pyrrole adsorbed on α-cristobalite SiO2(101) with 4.9 single silanols per nm², adsorbed without dissociation, 0.61/nm² | r2SCAN+rVV10 | shortest hydrogen bond (N-H···O, from the adsorbate's H to the acceptor) 1.96 Å | largest change in N-H bond length on adsorption 0.012 Å